Within GGA-PBEsol, a single Rh adatom on hydroxylated monoclinic HfO2(-111), with 2.3 terminal OH and 2.3 bridging OH per nm² (unreacted with the surface) (remark: the same calculation in r2SCAN+rVV10 missed its lab check; may include a change of the surface itself) is found to have an adatom adsorption energy vs. free atom, sign chosen so that positive means bound of 3.44 eV.

Within rev-vdW-DF2, a single Re adatom on β-Si3N4(10-10) with 4.5 NH2 and 4.5 NH per nm² (unreacted with the surface) (remark: the same calculation in r2SCAN+rVV10 missed its lab check) is found to have an adatom adsorption energy vs. free atom, sign chosen so that positive means bound of 0.58 eV.

a single Bi adatom on bare C54-TiSi2(001) (including any reaction with the surface) was studied in GGA-PBEsol (remark: the same calculation in r2SCAN+rVV10 missed its lab check; it reacts with the surface, and a lower structure may well be missing; the thin slab distorts; the surface is metastable, as it has a lower form), where its adatom adsorption energy vs. free atom, sign chosen so that positive means bound equals 3.94 eV.

a single Ir adatom on Si(111), with one CH3 on each top Si atom (unreacted with the surface) was studied in r2SCAN+rVV10 (remark: this method missed its lab check; may include a change of the surface itself; an atom lies within the surface), where its adatom adsorption energy vs. free atom, sign chosen so that positive means bound equals 5.69 eV.